Formula; Case; Theory; Remark; Result
bare a-InGaZnO4; Hf atom (bonded to 4 Cl, and to 2 O of the surface) of intact adsorbed HfCl4, adsorbate coverage of 0.86 per nm²; r²SCAN+rVV10; one small patch, and a learned potential made the glass; "minimum Hf–Cl bond length 2.33 Å; longest Hf–Cl bond length 2.59 Å; minimum Hf–O bond distance to the substrate 2.00 Å; d_max(Hf–O) to the surface 2.23 Å; height h above the top non-H atom of the adsorbate-free slab 0.5 Å"
hydroxylated m-ZrO2(-111) at a bridging OH coverage of 4.5 nm⁻²; Hf atom (bonded to 4 Cl, and to 2 O of the surface) of intact adsorbed HfCl4, adsorbate coverage of 0.75 per nm²; r²SCAN+rVV10; a bond of the surface opens; "minimum Hf–Cl bond length 2.37 Å; longest Hf–Cl bond length 2.55 Å; minimum Hf–O bond distance to the substrate 2.09 Å; d_max(Hf–O) to the surface 2.10 Å; height h above the top non-H atom of the adsorbate-free slab 1.4 Å"
clean (-111)-oriented monoclinic HfO2 surface; Hf atom (bonded to 4 Cl, and to 2 O of the surface) of intact adsorbed HfCl4, adsorbate coverage of 0.76 per nm²; r²SCAN+rVV10; partly dissociated, with a bond stretched by over 18%; "minimum Hf–Cl bond length 2.33 Å; longest Hf–Cl bond length 2.75 Å; minimum Hf–O bond distance to the substrate 1.99 Å; d_max(Hf–O) to the surface 2.10 Å; height h above the top non-H atom of the adsorbate-free slab 1.3 Å"
p(2×1)-O/Mo(110) (0.5 ML, threefold hollow); Hf atom (bonded to 4 Cl, and to 2 O of the surface) of intact adsorbed HfCl4, adsorbate coverage of 0.89 per nm²; r²SCAN+rVV10; at best metastable, as a reacted form is lower; "minimum Hf–Cl bond length 2.33 Å; longest Hf–Cl bond length 2.57 Å; minimum Hf–O bond distance to the substrate 2.16 Å; d_max(Hf–O) to the surface 2.19 Å; height h above the top non-H atom of the adsorbate-free slab 1.8 Å"
OH/H-terminated AlN(10-10) (one OH on each top-layer Al, one H on each top-layer N); Hf atom (bonded to 4 Cl, and to 2 O of the surface) of intact adsorbed HfCl4, adsorbate coverage of 1.08 per nm²; r²SCAN+rVV10; the surface is metastable, as it has a lower form; "minimum Hf–Cl bond length 2.35 Å; longest Hf–Cl bond length 2.49 Å; Hf–O bond length to the surface 2.23 Å; height h above the top non-H atom of the adsorbate-free slab 1.7 Å"
bare Ru(0001); Hf atom (bonded to 4 Cl, and to 2 Ru of the surface) of intact adsorbed HfCl4, coverage 0.99 per nm²; r²SCAN+rVV10; -; "minimum Hf–Cl bond length 2.34 Å; longest Hf–Cl bond length 2.52 Å; minimum Hf–Ru bond distance to the substrate 2.54 Å; d_max(Hf–Ru) to the surface 3.05 Å; height h above the top non-H atom of the adsorbate-free slab 2.4 Å"
bare (110) face of GaAs; "Hf atom (in Cl3Hf; bonded to 3 Cl, and to As of the surface) of the adsorbed product of the step HfCl4 → HfCl3* + Cl*, adsorbate coverage of 0.74 per nm²"; r²SCAN+rVV10; the product may have lower forms; "minimum Hf–Cl bond length 2.28 Å; longest Hf–Cl bond length 2.33 Å; Hf–As bond length to the surface 2.59 Å; height h above the top non-H atom of the adsorbate-free slab 1.8 Å"
clean wz-ZnO(10-10) surface; "Hf atom (in Cl3Hf; bonded to 3 Cl, and to 2 O of the surface) of the adsorbed product of the step HfCl4 → HfCl3* + Cl*, adsorbate coverage of 0.75 per nm²"; r²SCAN+rVV10; the product may have lower forms; "minimum Hf–Cl bond length 2.33 Å; longest Hf–Cl bond length 2.51 Å; minimum Hf–O bond distance to the substrate 2.00 Å; d_max(Hf–O) to the surface 2.02 Å; height h above the top non-H atom of the adsorbate-free slab 1.3 Å"